{"formula": "F migration (inward) at NiAl(100) (Al termination)", "case": "4.5 fluorine adatoms per square nanometer (3 per cell), all left on the surface but the most weakly bound, which moves from its best surface site to its best buried site no deeper than 2.15 Å", "xc": "r2SCAN+rVV10 + harmonic transition-state theory on rescaled rev-vdW-DF2 geometries and vibrations", "remark": "not checked against measurements; metastable, as a structure with another adatom moved lies lower; the saddle leads to a state with another adatom moved", "log₁₀ k (T = 200 °C, k in s⁻¹)": -38.0, "log₁₀ k (T = 300 °C, k in s⁻¹)": -29.1, "log₁₀ k (T = 400 °C, k in s⁻¹)": -22.9}
{"formula": "amorphous-phase HfSiO4", "case": "reaction Si-O + NH3 → Si-NH2 + H-O of one molecule with one Si-O bond, attack at the Si of one SiO4 unit, 1.62 Å bond taken as typical, leaving O shared by 2 Si with a bridging angle of 138°", "xc": "transition-state theory on r2SCAN+rVV10", "remark": "not checked against measurements; a learned potential made the glass; other bonds change too; may be several orders of magnitude too high; the search is unsure in glasses with a metal; includes the molecule's move from another atom, where it may react more easily; no tunnelling or back reaction", "intrinsic rate constant at 25 °C with the molecule in place at the bond (log10 of the value in s⁻¹)": -24.3}
{"formula": "inward diffusion of C at the Si-terminated MnP-type RhSi(011) surface", "case": "axes b < a < c, 1.3 C atoms/nm², from its most stable site up to 2.15 Å deep to that 2.15 to 4.3 Å deep", "xc": "r2SCAN+rVV10 + harmonic transition-state theory on rescaled rev-vdW-DF2 geometries and vibrations", "remark": "not checked against measurements", "log₁₀ k (T = 200 °C, k in s⁻¹)": -0.2, "log₁₀ k (T = 300 °C, k in s⁻¹)": 2.2, "log₁₀ k (T = 400 °C, k in s⁻¹)": 3.8}
{"formula": "Si52N56H16 supercell representing Si-rich amorphous SiN:H with 13 at% H", "case": "reaction Si-H + H2 → Si-H + H2 of one molecule with one Si-H bond, a single 1.48 Å bond taken as typical, Si under attack has 1 Si–H and 3 Si–N bonds, leaving H is bonded to 1 Si", "xc": "transition-state theory on r2SCAN+rVV10", "remark": "not checked against measurements; the glass is a bond-switching model; other bonds change too; may be several orders of magnitude too high; no tunnelling or back reaction", "intrinsic rate constant at 25 °C with the molecule in place at the bond (log10 of the value in s⁻¹)": -30.8, "log10(r/s⁻¹) for the per-bond rate r at 25 °C and an equilibrium gas pressure of 1 bar": -35.2}